DFT results

monoclinic Ti8GaSi2 [C2/m, no. 12] was studied in DFT-r2SCAN, where its electrons per atom (filled shells, Ti 3d) equals 3.0, its band centre from the Fermi level (filled shells, Ti 3d) equals -1.41 eV, its electrons per atom (filled shells, Ga 4s) equals 1.2, its band centre from the Fermi level (filled shells, Ga 4s) equals -6.84 eV, its electrons per atom (filled shells, Ga 4p) equals 2.8 and its band centre from the Fermi level (filled shells, Ga 4p) equals -2.38 eV.
Within DFT-r2SCAN, rhombohedral Sr3CaAu6Sn4 [R-3m, no. 166] is found to have a plasma frequency of 3.34 eV, a rms Fermi velocity of 5.36 ×10⁵ m/s, a resistivity times mean free path of 25.7 ×10⁻¹⁶ Ω m², a lowest plasma frequency of 2.52 eV, a highest plasma frequency of 3.68 eV and a resistivity times mean free path along best axis of 21.4 ×10⁻¹⁶ Ω m².
Within DFT-r2SCAN, hexagonal LaCuZn4 [P-6m2, no. 187] is found to have an energy of formation of -0.33 eV/atom.
Within r2SCAN+rVV10, triclinic C32H30Si2 [P-1, no. 2] is found to have a shear modulus of 4.1 GPa, a Young's modulus of 10.6 GPa, a Poisson ratio of 0.30, a density of 1.26 g/cm³, a hydrostatic bulk modulus of 8.8 GPa and a universal anisotropy index of 5.9.
Within DFT-r2SCAN, tetragonal Sc5GaSb2 [I4/mcm, no. 140] is found to have an electrons per atom (filled shells, Sb 5s) of 1.5, a band centre from the Fermi level (filled shells, Sb 5s) of -10.19 eV, an electrons per atom (filled shells, Sb 5p) of 4.0 and a band centre from the Fermi level (filled shells, Sb 5p) of -3.44 eV.
Within r2SCAN shifted to the HSE06 gap, Bi2(SeO3)3 [P21/c] is found to have a refractive index at long wavelengths of 2.04, an electronic permittivity of 4.18, a refractive index at 589 nm of 2.10, a birefringence at long wavelengths of 0.027, a birefringence at 589 nm of 0.031 and a Abbe number of 27.
Within DFT-r2SCAN, cubic Na4Ag3BaF12 [Im-3, no. 204] is found to have an electrons per atom (filled shells, Ag 4d) of 9.3, a band centre from the valence band top (filled shells, Ag 4d) of -2.53 eV, an electrons per atom (filled shells, Ba 5p) of 5.9, a band centre from the valence band top (filled shells, Ba 5p) of -10.21 eV, an electrons per atom (filled shells, F 2p) of 5.7 and a band centre from the valence band top (filled shells, F 2p) of -2.74 eV.
Within r2SCAN shifted to the HSE06 gap, YBS3O12 [C2/c] is found to have an onset of direct absorption at 1 per μm of 7.64 eV, a calculated onset above band gap of 0.07 eV, an onset of direct absorption at 10 per μm of 8.03 eV, a direct absorption at 589 nm of 0.00 per μm and an efficiency of an ideal solar cell 0.5 μm thick by direct absorption of 0.0 %.
monoclinic Sc3SbPO [P21/m, no. 11] was studied in DFT-r2SCAN, where its mean Bader basin volume (Sc) equals 11.9 Å³, its mean Bader basin volume (Sb) equals 43.6 Å³, its mean Bader basin volume (P) equals 32.2 Å³ and its mean Bader basin volume (O) equals 12.5 Å³.
Within DFT-r2SCAN, orthorhombic BaIrZn3 [Imma, no. 74] is found to have a wavelength (dip in reflectance) of 410 nm and a reflectance (dip in reflectance) of 30 %.
Within DFT-HSE06, Tl4TiSe4 [P21/c] is found to have a calculated band gap of 2.63 eV.
Within DFT-r2SCAN, hexagonal Y3Pd2CuAl3 [P-62m, no. 189] is found to have a volume of 19.5 Å³/atom.
triclinic RhGeF6 [P-1, no. 2] was studied in DFT-r2SCAN, where its elastic constant (C45) equals 1.9 GPa, its elastic constant (C46) equals 13.6 GPa and its elastic constant (C56) equals 25.4 GPa.
Cs2CrPu2S6 [C2/m] was studied in r2SCAN+rVV10, where its net moment equals 1.09 μB/atom.
monoclinic LiFeP2O7 [C2, no. 5] was studied in r2SCAN+U, where its net moment equals 0.00 μB/atom.
Y3Mg3PtAl2 [P-62m] was studied in DFT-r2SCAN, where its absorption of a small sphere in water (400 to 700 nm) equals 24 μm²/μm³ and its absorption of a small sphere in water (700 to 1350 nm) equals 5.5 μm²/μm³.